Calculated properties

With r2SCAN, we obtain for a N–vacancy defect pair (N_{O}–V_{O}) in monoclinic hafnium(IV) oxide (charge +1, on the O site with 3 Hf at 2.04 to 2.14 Å and the O site with 4 Hf at 2.14 to 2.25 Å, atom: Hf with 5 O at 2.05 to 2.25 Å and 1 N at 2.07 Å, 2.1 Å from the defect) a ground-state Bader charge of Hf of 2.55 e and a change in Hf Bader charge relative to the perfect crystal of -0.10 e.